First-principles data

When Sr<sub>2</sub>RuTaO<sub>6</sub> (space group P4/mmm, #123) (ε<sub>biax</sub> = +1.6% in the (001) plane) is calculated with r2SCAN, the a-axis lattice constant is 4.068 angstrom, the lattice parameter c is 7.928 angstrom, the density is 7.002 g/cc, the mean nearest-neighbor separation is 2.134 angstrom, the minimum distance from Sr to its nearest neighbors is 2.689 angstrom and the maximum first-shell bond length around strontium is 3.000 angstrom.
We ran PBEsol on FeNi (space group Pm-3m, #221) and found that its magnetic moment per atom is 1.75 μ_B/atom. Experimentally, Fe0.5Ni0.5 (alloy, Fm-3m) has a saturation moment per atom of 1.56 μB (single crystal, 300 K, disordered, volume magnetization).
When Na<sub>3</sub>Li<sub>2</sub>F<sub>5</sub> (space group I4/mmm, #139) is calculated with SevenNet-l3i5 (machine-learned potential), the average volume per atom is 11.4 Å3/atom.
We ran LDA on HfZrAs4 (space group Pmn21) (-1.5% biaxial strain in the (100) plane) and found that its calculated band gap is 0.00 eV.
When ScBa<sub>2</sub>NbO<sub>6</sub> (space group P4/mmm, #123) (ε<sub>biax</sub> = +1.5% in the (001) plane) is calculated with PBEsol (remark: doubtful), the harmonic average of the effective mass of holes over crystal directions is 1.562 mₑ.
We ran PBE on trigonal WVS₂Te₂ (space group P3m1) and found that its magnetic moment per atom is 0.12 μ_B/atom.
When B2S2Te (space group I41md) (at 1.5 GPa) is calculated with PBE (remark: doubtful), the harmonic average of the effective mass of holes over crystal directions is 0.452 mₑ.
We ran PBEsol on CaAl2ZrO6 (space group P4/mmm) and found that its formation energy per atom is -3.03 eV atom⁻¹.